Computed values

CdPbSeTe in P3m1 by r²SCAN+D3(BJ) => lowest zone-centre optic mode frequency (negative when imaginary) 13.35 1/cm